Simulation summary

With DFT-HSE06, we obtain for Au7AgCuSn3 (Imm2) a formation energy of -0.03 eV/atom.
Calculations on Ti2Sn (P63/mmc) (+3% axial strain in the [11-20] direction) with PET-MAD-S 1.6 (machine-learned potential) yield an energy relative to the unstrained cell of 7.603 meV/atom and a uniaxial stress, positive in tension of 4.464 GPa.
Calculations on ordered As2Se0.5S0.5 (P-3m1) with r²SCAN+rVV10 yield a volume of 21.5 Å³/atom.
Calculations on NbMnRuGa (F-43m) with DFT-PBEsol yield a Poisson's ratio (Hill average) of 0.316, a longitudinal speed of sound in a polycrystal of 6.139 km/s, a transverse speed of sound in a polycrystal of 3.185 km/s and an elastic Debye temperature of 443.1 K.